unsupported orthorhombic GeO₂(001) film (α-PbO₂ type, Pbcn, 6 cation layers), indexed using lattice parameters 4.3, 5.3 and 4.8 Å, 2×1 simulation cell, 2 H₂O per 46 Å² added to each of the two surfaces
functional: one-shot HSE06 on r2SCAN+rVV10 orbitals and geometries
remark: not checked against measurements
energy relative to bulk rutile (P42/mnm) and isolated H₂O at 0 K: 223.0 meV per cation
parent-crystal energy referenced to the bulk P42/mnm rutile phase: 115 meV per cation